Computed values

Compound, Space group, Method, Result
Ca2YMoO6, P2_1/c, r²SCAN+U, Ca-projected mean phonon frequency 203 cm-1; Y-projected mean phonon frequency 197 cm-1; Mo-projected mean phonon frequency 254 cm-1; O-projected mean phonon frequency 392 cm-1
Cs2CoS2, Ibam, r²SCAN+rVV10, Cs-projected mean phonon frequency 61 cm-1; Co-projected mean phonon frequency 165 cm-1; S-projected mean phonon frequency 200 cm-1
SrGe2P2, R-3m, r²SCAN+rVV10, Sr-projected mean phonon frequency 124 cm-1; Ge-projected mean phonon frequency 131 cm-1; P-projected mean phonon frequency 248 cm-1
L21 Ni2TaAl, -, r2SCAN meta-GGA, Ni-projected mean phonon frequency 134 cm-1; Ta-projected mean phonon frequency 132 cm-1; Al-projected mean phonon frequency 299 cm-1
FeTaTe3, P2_1/m, r²SCAN+rVV10, Fe-projected mean phonon frequency 191 cm-1; Ta-projected mean phonon frequency 118 cm-1; Te-projected mean phonon frequency 118 cm-1
Ba2Mg3H10, C2/m, r2SCAN meta-GGA, Ba-projected mean phonon frequency 87 cm-1; Mg-projected mean phonon frequency 247 cm-1; H-projected mean phonon frequency 902 cm-1
SrMg2(PO4)2, P-3, r2SCAN meta-GGA, Sr-projected mean phonon frequency 120 cm-1; Mg-projected mean phonon frequency 357 cm-1; P-projected mean phonon frequency 649 cm-1; O-projected mean phonon frequency 503 cm-1
CuMnZrS4, Imma, r2SCAN meta-GGA, Cu-projected mean phonon frequency 127 cm-1; Mn-projected mean phonon frequency 168 cm-1; Zr-projected mean phonon frequency 135 cm-1; S-projected mean phonon frequency 235 cm-1
BaMnGe, P4/nmm, r2SCAN meta-GGA, average phonon frequency 123 cm-1; ΘD from the first moment of the phonon DOS 236 K; maximum phonon gap width Δω_max 0 cm-1; E_ZPE 22.9 meV atom⁻¹; cv at 298 K 0.273 J/(g K)
Gd(SO4)(OH), P2_1/c, r2SCAN meta-GGA, Gd-projected mean phonon frequency 127 cm-1; H-projected mean phonon frequency 1688 cm-1; S-projected mean phonon frequency 698 cm-1; O-projected mean phonon frequency 494 cm-1
Ba2Zn2Ga2Cr7Sn2O22, P-3m1, r²SCAN+U, Ba-projected mean phonon frequency 93 cm-1; Zn-projected mean phonon frequency 189 cm-1; Ga-projected mean phonon frequency 255 cm-1; Cr-projected mean phonon frequency 331 cm-1; Sn-projected mean phonon frequency 206 cm-1; O-projected mean phonon frequency 461 cm-1
MnTa2Se4, C2/m, r2SCAN meta-GGA, Mn-projected mean phonon frequency 127 cm-1; Ta-projected mean phonon frequency 135 cm-1; Se-projected mean phonon frequency 172 cm-1
AgBiSCl2, Cmcm, r2SCAN meta-GGA, Ag-projected mean phonon frequency 68 cm-1; Bi-projected mean phonon frequency 73 cm-1; S-projected mean phonon frequency 250 cm-1; Cl-projected mean phonon frequency 142 cm-1
rhombohedral double perovskite Ba2BiTaO6, -, r2SCAN meta-GGA, Ba-projected mean phonon frequency 92 cm-1; Bi-projected mean phonon frequency 104 cm-1; Ta-projected mean phonon frequency 173 cm-1; O-projected mean phonon frequency 332 cm-1
Li3AmSb2, P-3m1, r2SCAN meta-GGA, Li-projected mean phonon frequency 289 cm-1; Am-projected mean phonon frequency 73 cm-1; Sb-projected mean phonon frequency 97 cm-1
Ca3TeO6, R-3, r2SCAN meta-GGA, Ca-projected mean phonon frequency 239 cm-1; Te-projected mean phonon frequency 258 cm-1; O-projected mean phonon frequency 432 cm-1
ZrGe2O6, P-31m, r2SCAN meta-GGA, Zr-projected mean phonon frequency 207 cm-1; Ge-projected mean phonon frequency 290 cm-1; O-projected mean phonon frequency 492 cm-1
CaRhIn, Pnma, r2SCAN meta-GGA, Ca-projected mean phonon frequency 159 cm-1; Rh-projected mean phonon frequency 111 cm-1; In-projected mean phonon frequency 117 cm-1
Ba3Cu2O4F2, I4/mmm, r2SCAN meta-GGA, Ba-projected mean phonon frequency 111 cm-1; Cu-projected mean phonon frequency 209 cm-1; O-projected mean phonon frequency 338 cm-1; F-projected mean phonon frequency 173 cm-1
LaAg3Se3, R-3, r²SCAN+rVV10, Ag-projected mean phonon frequency 73 cm-1; La-projected mean phonon frequency 107 cm-1; Se-projected mean phonon frequency 136 cm-1
Tb3Mn2C6, P6_3/m, r2SCAN meta-GGA, Tb-projected mean phonon frequency 118 cm-1; Mn-projected mean phonon frequency 259 cm-1; C-projected mean phonon frequency 595 cm-1
LiTbSe2, R-3m, r2SCAN meta-GGA, Li-projected mean phonon frequency 177 cm-1; Tb-projected mean phonon frequency 104 cm-1; Se-projected mean phonon frequency 134 cm-1
RbNd2CuS4, Cmcm, r2SCAN meta-GGA, Rb-projected mean phonon frequency 80 cm-1; Nd-projected mean phonon frequency 110 cm-1; Cu-projected mean phonon frequency 107 cm-1; S-projected mean phonon frequency 223 cm-1
Cu3CrO6, R-3, r2SCAN meta-GGA, Cu-projected mean phonon frequency 218 cm-1; Cr-projected mean phonon frequency 246 cm-1; O-projected mean phonon frequency 405 cm-1